Calculated properties

In experiments on unstrained HfSiO4 (amorphous), the band gap is 6.0 eV. At the GW (G0W0 from PBE) level, cubic HfSiO4 (hafnium orthosilicate) (space group No. 216) (-3.6% axial strain in the [111] direction) shows a theoretical band gap of 7.0 eV. According to r2SCAN meta-GGA, rhombohedral LuGa2AlO6 (space group No. 146) (using the ScGa2AlO6 cell parameters) has a mean electron effective mass of 0.36 electron masses. At the r2SCAN meta-GGA level, Ag2SnBr6 (space group Fm-3m) (on the lattice of K2SnBr6) shows a theoretical smallest direct gap of 1.458 eV. At the r2SCAN meta-GGA level, hexagonal NaCuAs (space group No. 194) shows a density of states within about 0.2 eV of the Fermi level of 0.613 states/eV per atom, a shear modulus (Hill average) of 21.38 GPa, a Young's modulus (Hill average) of 55.45 GPa, an elastic constant C11 of 124.9 GPa, an elastic constant C12 of 69.93 GPa and an elastic constant C13 of 17.63 GPa. According to DFT (PBE), tetragonal SrCo2As2 (space group No. 139) has a density of states within about 0.2 eV of the Fermi level of 1.020 states/eV per atom. According to DFT (PBEsol), orthorhombic TiCr2Ge6 (space group No. 21) ((001) in-plane biaxial strain of -3%) has a largest spin moment on one atom of 1.099 μB. At the DFT (PBEsol) level, tetragonal Al2AsSb (space group No. 115) ((001) in-plane biaxial strain of +3%) shows a hole mass (harmonic mean over directions) of 0.141 m_e, an energy relative to the unstrained cell of 12.34 meV/atom and a mean in-plane stress, positive in tension of 2.511 GPa. At the DFT (PBE) level, tetragonal HfTiO4 (hafnium titanate) (space group No. 119) ((100) in-plane biaxial strain of -1%) shows an energy relative to the unstrained cell of 2.626 meV/atom and a mean in-plane stress, positive in tension of -3.187 GPa. According to DFT (PBE), monoclinic LaCu2InO4 (space group No. 12) ((001) in-plane biaxial strain of -2%) (remark: without LO-TO splitting) has a highest zone-center phonon frequency of 645 cm⁻¹. According to MACE-MPA-0 (machine-learned potential), orthorhombic ScSbSeTe2 (space group No. 44) has a formation energy of -0.5 eV per atom. At the HSE06 hybrid DFT level, rhombohedral Pb2ZrTiO6 (lead zirconate titanate 50/50) (space group No. 160) (remark: doubtful: the step to a band edge, which was taken from another method's bands, may not hold here) shows a theoretical band gap of 4.1 eV. According to LDA (VWN), hexagonal SiPb (space group No. 194) (remark: doubtful) has a mean Fermi velocity of 8.604 10⁵ m/s. According to PET-MAD-S 1.6 (machine-learned potential), BaTiO3 (space group Amm2) (-0.8% uniaxial strain along [100]) has an energy relative to the unstrained cell of 0.532 meV/atom and a uniaxial stress, positive in tension of -1.630 GPa. According to DFT (PBEsol), rhombohedral HfTiC (space group No. 160) ((10-10) in-plane biaxial strain of +1.5%) has a volume of 15 Å³ per atom. According to r²SCAN+rVV10, orthorhombic NiIn3 (space group No. 71) (remark: doubtful: it includes the strain energy of another functional's geometry) has a formation energy of -0.1 eV per atom. At the DFT (PBE) level, monoclinic Ge2In2STe4 (space group No. 8) shows a density of 5.841 g/cm³, a mean distance to the nearest neighbour of 2.752 Å, a lattice constant a of 12.96 Å, a lattice constant b of 6.027 Å, a lattice constant c of 9.265 Å and a β of the conventional cell of 133.9 °. According to DFT (PBE), orthorhombic BaSrHf2O6 (space group No. 38) has a theoretical smallest direct gap of 3.076 eV. At the PBE+D3(BJ) level, TiMoSe2S2 (space group P-6m2) shows a volume of 19 Å³ per atom. According to DFT (PBE), MgCdSn2O4 (space group Pm) has a mean electron effective mass of 0.49 electron masses. According to DFT (PBE), orthorhombic TiNb2TaSi4 (space group No. 25) has a density of states within about 0.2 eV of the Fermi level of 0.460 states/eV per atom. At the DFT (PBEsol) level, rammelsbergite (NiAs2) (space group Pnnm) shows a density of states within about 0.2 eV of the Fermi level of 0.427 states/eV per atom. At the HSE06@PBE level, trigonal RbAu3Se2 (space group No. 164) (-0.75% axial strain in the [0001] direction) shows a theoretical smallest direct gap of 2.674 eV. At the DFT (PBE) level, LuNbO4 (space group P21) shows a mean electron effective mass of 2.07 electron masses. According to DFT (PBE), orthorhombic MgCd2SSe2 (space group No. 44) ((001) in-plane biaxial strain of -1.2%) has a theoretical smallest direct gap of 1.183 eV.